DFT results

Task: estimate the rigid-ion Morse (force field) result for MgZnO2 (P-6m2) (+2.4% uniaxial strain along [1-100]).
Answer: average volume per atom 11 A^3/atom

Q: What does r²SCAN give for Se4 Te1 Zn5 (R3m, #160)?
A: The ΔHf is -0.8 eV atom⁻¹.

Q: What does PBEsol give for Al6 N5 P1 (P31m, #157) (+1.2% biaxial strain parallel to (0001)) (remark: without LO-TO splitting)?
A: The ω_max(Γ) is 700 cm-1.

Q: What does MACE-MPA-0 (machine-learned potential) give for O6 Pb2 Sb1 Y1 (C2/m, #12) (+4.5% shear deformation between [001] and [010]) (remark: without LO-TO splitting)?
A: The ω_max(Γ) is 684 cm-1.

Q: What does TM give for Li3Te (Pm-3m)?
A: The average volume per atom is 17 A^3/atom.

Task: estimate the PET-MAD-S 1.6 (machine-learned potential) result for Ga1 In1 N5 Sc1 Y2 (Cm, #8).
Answer: VRH shear modulus G 39.91 GPa, Hill-averaged Young's modulus 108.6 GPa, νH 0.360, aggregate compressional wave velocity VP 5.975 km/s, transverse acoustic velocity vT in polycrystalline form 2.791 km/s and θD^el 375.4 K

Q: What does HSE06 give for BaCaCu2P2 (P-3m1) (remark: without LO-TO splitting)?
A: The ω_max(Γ) is 259 cm-1.

Q: What does r²SCAN give for La2Co2SnSi (P4mm)?
A: The calculated Eg is 0.0 eV.

Q: What does LDA give for SnS2 (tin(IV) sulfide) (R-3m, #166)?
A: The ΔHf is -0.5 eV atom⁻¹.
As measured, SnS2 (P-3m1) has a formation enthalpy of -153.55 kJ/mol (298 K).

Task: estimate the PBEsol result for lithium strontium copper arsenide (LiSr2CuAs2) (P-6m2, #187) (remark: doubtful).
Answer: electron effective mass 0.07 mₑ

Q: What does PBEsol give for titanium molybdenum antimonide (TiMo5Sb2) (P-4m2, #115)?
A: The stiffness matrix element C33 is 392.6 GPa, the stiffness matrix element C44 is 97.51 GPa, the νH is 0.292, the aggregate compressional wave velocity VP is 6.098 km/s, the transverse acoustic velocity vT in polycrystalline form is 3.304 km/s and the θD^el is 434.0 K.

Q: What does HSE12s give for Ru2HfGe2 (I4/mmm)?
A: The DOS near EF (about ±0.2 eV) is 0.247 states/eV per atom.

Task: estimate the r2SCAN+D3(BJ)-ATM result for Cu2 O2 Sc1 Se2 Y1 (P4mm, #99) (remark: without LO-TO splitting).
Answer: ω_max(Γ) 549 cm-1

Q: What does r²SCAN give for strontium zinc gallium silicide (SrZn2GaSi) (I4mm, #107)?
A: The ΔHf is -0.4 eV atom⁻¹.

Q: What does r²SCAN give for sodium lead mercury chloride (Na2PbHgCl6) (R3, #146)?
A: The electron effective mass is 1.00 mₑ.

Task: estimate the HSE06 result for Lu4 O4 S3 (Amm2, #38).
Answer: cell parameter a 8.059 Å, unit-cell parameter b 3.690 Å, cell parameter along the c axis 11.87 Å, calculated density 8.097 g/cc, average nearest-neighbour interatomic distance 2.234 Å and average bond length from Lu to its 4 closest atoms 2.204 Å

Q: What does PET-OMat-S (machine-learned potential) give for the Nb-Ni-In compound NbNi2In (Fm-3m, #225)?
A: The aggregate compressional wave velocity VP is 5.059 km/s, the transverse acoustic velocity vT in polycrystalline form is 2.303 km/s and the θD^el is 314.6 K.

Task: estimate the SCAN result for Al5 Ge3 (Cmmm, #65) (remark: doubtful).
Answer: DOS near EF (about ±0.2 eV) 0.413 states/eV per atom

Q: What does PET-OMAD-S (machine-learned potential) give for C5 Si4 Sn1 (Imm2, #44)?
A: The average volume per atom is 11 A^3/atom.

Q: What does PBEsol give for InAu2AsS4 (P1) (at 6 GPa) (remark: doubtful)?
A: The static k value is 23.

Task: estimate the r²SCAN result for Br1 Cs1 F2 (Pnnm, #58) (at p = 8 GPa) (remark: without LO-TO splitting).
Answer: ω_max(Γ) 456 cm-1

Q: What does r²SCAN give for C1 Mo1 N1 Nb1 (R3m, #160) (at p = 10 GPa)?
A: The min. optical phonon freq. at Γ (imag. as negative) is 173.1 cm-1.

Task: estimate the r²SCAN result for KAuSe (Cmcm).
Answer: hole effective mass (harmonic mean over directions) 0.810 mₑ

Task: estimate the optB88-vdW result for As1 Cs3 Ga3 H3 Sb2 (R3, #146).
Answer: electron effective mass 0.04 mₑ